DFT results

At the r²SCAN, harmonic level, Sc2InH2 [I4/mmm] (element: In) shows a r2SCAN rms vibrational amplitude of In per Cartesian direction at 298 K of 0.094 Å.